Within HSE06, B on Si's site next to a vacancy of Si in zinc-blende SiGe in F-43m (an ordered alloy, charge -1, spin 1, about Cs symmetry, nucleus: Si with 4 Ge at 2.40 to 2.42 Å, 4.44 Å from the atom with the most spin, mean of 2 alike) (remark: the isotropic part lacks core polarization) is found to have a ²⁹Si principal hyperfine coupling constant (smallest in magnitude) of -9.69 MHz, a middle principal silicon-29 HFC value by magnitude of -10.7 MHz and a ²⁹Si principal hyperfine coupling constant of largest magnitude of -19.3 MHz.